First-principles data

Formula	Case	Functional	Remark	Minimum Sn–S distance for 5-fold coordinated Sn [Å]	Longest Sn-S distance for 5-coordinate Sn [Å]	Minimum Sn–Se distance for 5-fold coordinated Sn [Å]	Longest Sn-Se distance for 5-coordinate Sn [Å]
monolayer of SnS-type Sn₂SSe whose upper sublayer holds Sn and S and whose lower sublayer holds Sn and Se	transition state of coherent polarization reversal at fixed lattice	r2SCAN+rVV10	not checked against measurements	2.55	3.27	2.66	3.11